Calculated properties

MgZnSe2 in P-4m2, molybdenum interstitial defect (Mo(i)), an ordered alloy; r2SCAN+rVV10 with HSE06 band edges (remark: a lower state may be missing; such peaks were too low in GaN); emission peak if radiative (hole capture at charge +1) 1.23 eV
(2×2) adatom and rest-atom reconstruction of bare Si(111), surface Si atom (bonded to 4 Si, and to O of the adsorbate; level with the adsorbate-free surface's top heavy atom) beside intact adsorbed EtOH, coverage 0.65 per nm²; PBEsol ΔSCF on r2SCAN+rVV10 geometries (remark: the real surface's full reconstruction is left out); core-level Si 2p3/2 binding energy (from the vacuum level of the adsorbate-free surface, calibrated to one measured line) 105.26 eV; core-level Si 2p3/2 binding-energy shift (relative to the substrate's own line) 1.04 eV
alpha-aluminum oxide, osmium on the aluminum site (Os(Al)), charge 0, spin 1/2, about C3 symmetry, nucleus: Al with 6 O at 1.85 to 1.99 Å, 3.55 Å from the atom with the most spin, mean of 3 alike; r2SCAN on HSE06 geometries (remark: the isotropic part lacks core polarization); isotropic ²⁷Al hyperfine coupling a 4.01 MHz; axial ²⁷Al hyperfine coupling b (A∥ = a + 2b) 0.74 MHz
Ge4SeS3 in P-1, interstitial Pt, an ordered alloy; r2SCAN+rVV10; Bader charge of the Pt atom (defect charge +2) -0.29 e; Bader charge of the Pt atom (defect charge 0) -0.38 e
wurtzite GaN in P63mc, interstitial F next to interstitial H, net spin 0 μB at charge +2 and 1 μB at charge +1; DD-r2SCAN (remark: the same atoms are lower as another defect; it has rearranged away from the named sites; from an extrapolated curve; such values missed their lab check); relaxation energy (charge +2, from the geometry of charge +1) 2.66 eV; relaxation energy (charge +1, from the geometry of charge +2) 4.39 eV
splitting of surface-bound HI into hydrogen and iodine adatoms on the (0001) face of ruthenium already carrying 6.9 CH3 per square nanometer, 1.02 nm² cell; harmonic transition-state theory on RPBE//rev-vdW-DF2 (remark: the saddle has no imaginary mode on a rigid slab; the saddle is mainly another motion than the bond's breaking); log10 of the forward rate constant in s⁻¹ (200 °C) 3.6; log10 of the forward rate constant in s⁻¹ (300 °C) 4.9; log10 of the forward rate constant in s⁻¹ (400 °C) 5.9; log10 of the backward rate constant in s⁻¹ (300 °C, per site at unit coverages) -6.5
germanium-doped cubic BN (space group F-43m), 3.12% B-site substitution, 2.7×10²¹ cm⁻³, periodic array of neutral dopants, at the undoped r2SCAN lattice, no spin-orbit coupling; DFT (r2SCAN) (remark: not checked against measurements); shift of the valence band edge on doping (aligned at the host's cores) -0.078 eV; spectral weight kept by the valence band edge 98 %; share of the valence band edge on Ge 0.9 %; shift of the conduction band edge on doping (aligned at the host's cores) -0.233 eV; spectral weight kept by the conduction band edge 98 %; share of the conduction band edge on Ge 9.7 %
indium gallium oxide (amorphous, 2 In per 1 Ga), O atom (bonded to 3 In and 1 Ga; 3.97 Å from the defect) at an O vacancy holding two H (charge 0; as two H on metals; the missing O was bonded to 2 In and 1 Ga; nearest metals Ga at 1.9 Å, In at 2.0 Å, In at 2.1 Å, In at 3.4 Å and In at 3.8 Å); DFT (r2SCAN) (remark: such values missed their lab check; a learned potential made the glass; the structure isn't a minimum in HSE06; includes a lasting rearrangement of the glass); quadrupole coupling C_Q of ¹⁷O 2.50 MHz; field-gradient asymmetry η 0.89
amorphous indium gallium zinc oxide with an atomic ratio of In:Ga:Zn = 3:1:1, In atom (bonded to 6 O; to 5 O without the defect; 3.07 Å from the defect) at an O vacancy holding one H (charge +1; as H on metal; the missing O was bonded to 4 In; nearest metals In at 2.1 Å, In at 2.3 Å, In at 2.3 Å, In at 2.5 Å and In at 3.1 Å); LAK on r2SCAN geometries (remark: such values missed their lab check, which had only other elements; a learned potential made the glass); quadrupole coupling C_Q of ¹¹⁵In 212 MHz
TaBr5·(CH3)2NNH2 adduct preceding gas-phase protolysis to Ta(CH3N(CH3)NH)Br4 and HBr, singlet; ωB97X-D3(BJ); entropy at 298 K and 1 bar relative to the separated reactants -176.4 J/(mol K); total Hirshfeld charge on the first reactant's atoms -0.22 e
In3AlAs4 in P-43m, Rh on Al's site, an ordered alloy; G0W0 from r2SCAN + r2SCAN+rVV10 relaxation energies (remark: spin-orbit coupling matters here, and is left out; less sure for a partly filled d or f shell; a charge may not be stable; not converged with the cell's size; not checked against measurements); transition level above valence band (+2/+1) 0.26 eV
indium gallium oxide (amorphous, 1 In per 1 Ga), O atom (bonded to 2 In and 1 Ga; 2.77 Å from the defect) at an O vacancy holding two H (charge 0; as two H on metals; the missing O was bonded to 2 In and 2 Ga; nearest metals Ga at 2.2 Å, Ga at 2.2 Å, In at 2.3 Å, In at 2.8 Å and In at 3.4 Å); LAK on r2SCAN geometries (remark: such values missed their lab check; a learned potential made the glass; the sign means little, as η is near 1); quadrupole coupling C_Q of ¹⁷O -4.17 MHz
gallium zinc oxide (amorphous, 1 Ga per 5 Zn), O atom (bonded to 4 Zn; 3.16 Å from the defect) at an O vacancy holding one H (charge -1; as H on metal; the missing O was bonded to 1 Ga and 3 Zn; nearest metals Ga at 1.6 Å, Zn at 1.8 Å, Zn at 2.1 Å, Zn at 2.7 Å and Ga at 3.2 Å); HSE06 on r2SCAN geometries (remark: such values missed their lab check; a learned potential made the glass; metals trap two of the electrons, and in HSE06 such forms are almost never as stable as charge +1); quadrupole coupling C_Q of ¹⁷O 4.77 MHz
amorphous In-Ga-Zn oxide (In:Ga:Zn = 1:1:4), O atom (bonded to 1 Ga and 3 Zn at 1.90 to 2.25 Å), defect-free, quenched sample 5; HSE06 on r2SCAN geometries (remark: such values missed their lab check; a learned potential made the glass; the sign means little, as η is near 1); quadrupole coupling C_Q of ¹⁷O -3.09 MHz
initially bare diamond(100), with symmetric dimers (2×1), then modified (added F: 7.9 per nm²), recoil ejection of F from the surface, kick along the outward normal to the F atom, which has 1 F-C bond to the surface and is outermost, 1.01 nm² cell at 0 K, one trajectory after a recoil of 5.645 eV; r2SCAN molecular dynamics; kinetic energy of the F along the normal (at 7.58 fs) 3.79 eV; kinetic energy of the F along the normal (at 17.68 fs) 1.75 eV; kinetic energy of the F along the normal (at 32.22 fs) 0.83 eV; kinetic energy of the F along the normal (at 50.41 fs) 0.53 eV
CuAl2 in I4/mcm, randomly placed Co atoms on Cu sites, 2.9 per 100 lattice sites, or 9% of the Cu sites, atoms at rest, averaged over directions; LDA + Kubo-Greenwood on PBEsol geometries; residual resistivity 7.5 μΩ cm; residual resistivity per defect concentration 2.6 μΩ cm per % of sites
bare beta-Si3N4 (0001), band of the umbrella of CH3 bonded to two Si (mixed with the rock of CH3 bonded to two Si; one mode per cell) at the reacting site after the step SiMe3(NMe2) → SiMe3* + NMe2*, 1.5 nm² cell; rev-vdW-DF2 (remark: not checked against measurements; the product may have lower forms); infrared intensity (per cell, field normal to the surface) 17 km/mol
amorphous In-Ga-Zn oxide (In:Ga:Zn = 2:1:1), Ga atom (bonded to 4 O; to 5 O without the defect; 2.67 Å from the defect) at interstitial H (charge -1; as a hydroxyl; nearest metals Ga at 2.4 Å, In at 2.5 Å, Ga at 2.7 Å, Zn at 2.7 Å and In at 2.7 Å); DFT (r2SCAN) (remark: such values missed their lab check; a learned potential made the glass; metals trap two of the electrons, and in HSE06 such forms are almost never as stable as charge +1; includes a lasting rearrangement of the glass); quadrupole coupling C_Q of ⁷¹Ga 10.1 MHz; field-gradient asymmetry η 0.32
gas-phase insertion Ti(CH3)2Cp2 + SiF2 → Ti(SiF2CH3)(CH3)Cp2; transition-state theory with Eckart tunneling on ωB97M-V//ωB97X-D3(BJ) (remark: this method missed its lab check on rates; may be far slower at low pressure); log10 of the rate constant in cm³ molecule⁻¹ s⁻¹ (100 °C, high-pressure limit) -18.1; log10 of the rate constant in cm³ molecule⁻¹ s⁻¹ (200 °C, high-pressure limit) -17.5; log10 of the rate constant in cm³ molecule⁻¹ s⁻¹ (300 °C, high-pressure limit) -17.1; log10 of the rate constant in cm³ molecule⁻¹ s⁻¹ (400 °C, high-pressure limit) -16.8
Mg_Al at the Σ3 (111)[1-10] STGB in CsCl-type RhAl, one solute atom per 0.61 nm²; RPBE (remark: not checked against measurements); segregation energy from a substitutional site in bulk RhAl (negative if bound) (most stable site) 0.09 eV
the reaction Ti(N(CH3)2)2Cl2* + H* → Ti(N(CH3)2)Cl2* + HN(CH3)2* on Al-terminated γ-TiAl(110) precovered with 6.6 H per nm², 1.37 nm² cell; RPBE//rev-vdW-DF2 (remark: the layer rearranges into a lower form than its reference; the layer has a lower arrangement that the search missed; the barrier may be too low, as DFT didn't follow the whole path; DFT didn't follow the whole path); activation barrier from the separately adsorbed reactants 1.75 eV
cubic STO, aluminum on the titanium site (Al(Ti)); DD-RSH-CAM (remark: this method missed its lab check); highest stable charge 1 e; lowest stable charge -1 e
bare bixbyite Y2O3(111), C atom (in C2H5S; bonded to 2 H, C and S) of reacted EtSH (split into C2H5S (on Y) and H (on O)), coverage 0.52 per nm²; PBEsol ΔSCF on r2SCAN+rVV10 geometries (remark: not checked against measurements; other products may be lower); core-level C 1s binding-energy shift (relative to C bonded to 2 H, C and S in gaseous EtSH) -1.40 eV
SiH(GeH3)(OH)-H + H2O2 reaction (aqueous Si-H oxidation, cluster model of SiGe), 3 further explicit waters, etchant at 1 mol/L, multistep oxidation; LC-ωPBE-D3(BJ)/SMD//B3LYP-D4 (remark: this method missed its lab check); Gibbs energy barrier at 25 °C (largest rise from the reactants or any minimum reached first) 144.9 kJ/mol; log10 of the Eyring rate per bond in s⁻¹ (25 °C, 1 mol/L of etchant) -12.6
WSi2 in I4/mmm, Cd on W's site, rich limits set by the pure elements or spontaneous vacancies, ignoring other compounds; RPBE on r2SCAN geometries (remark: not checked against measurements; may not be converged with the cell's size); solution energy (W-rich, Cd from bulk Cd) 4.67 eV; solution energy (Si-rich, Cd from bulk Cd) 3.76 eV
acetic acid adsorbed on bare amorphous HfO2, coverage 0.84 per nm², reacted: split into C2H3O2 (on Hf) and H (on O), 1 O-H bond opened; HSE06-D3//r2SCAN+rVV10 (remark: not checked against measurements; one small patch, and a learned potential made the glass; other products may be lower); reactive adsorption energy from the gas (negative if exothermic) -2.70 eV
Li atom occupying an W site in amorphous W2C, mean over sites; PBEsol on r2SCAN geometries (remark: not checked against measurements; a learned potential made the glass; only 1 site gave a value; sites were chosen for an easy hop of the host's atom); barrier to hop into a neighbouring W vacancy 0.21 eV; activation energy of the vacancy hop relative to W's own (barrier difference less binding) 0.35 eV
GaN (P63mc) with Cl on 2.78% of the N sites (1.2×10²¹ cm⁻³), periodic array of neutral dopants, at the undoped r2SCAN lattice, no spin-orbit coupling; TASK on r2SCAN geometries (remark: not checked against measurements; the Fermi level is uncertain); Fermi level above the conduction band edge 1.745 eV
non-crystalline InGaZnO4, reaction Zn-O + HBr → Zn-Br + H-O of one molecule with one Zn-O bond, lowest found in a search over such bonds; rev-vdW-DF2 on r2SCAN+rVV10 geometries (remark: the same calculation in r2SCAN+rVV10 missed its lab check on reaction energies; a learned potential made the glass; the search is unsure in glasses with a metal; the attacked bond doesn't fully break); reaction energy (from the free gas and the empty glass, negative if favourable) -0.65 eV
gamma-InSe in R3m, interstitial Co, with the pure elements as reservoirs; rev-vdW-DF2 with HSE06 band edges (remark: a lower state may be missing; not checked against measurements); formation energy with Fermi level in mid gap 1.70 eV; most stable charge with Fermi level in mid gap 0.00 e
the gas-phase ion-pair formation e⁻ + BMe2(dmp) → BMe(dmp)⁺ + CH3⁻ + e⁻, dmp: 3-dimethylaminopropyl; CCSD(T)//ωB97X-D3(BJ) (remark: not checked against measurements); thermochemical threshold energy at 0 K 8.15 eV
ZB gallium arsenide, nitrogen on the arsenic site next to magnesium on the gallium site (N(As)–Mg(Ga)), charge -1, C3v symmetry, local vibrational mode: the 2nd highest of 3, mainly a stretch of Mg-N; HSE06 at r2SCAN's lattice; harmonic wavenumber (64-site cell, one k-point) 488 cm-1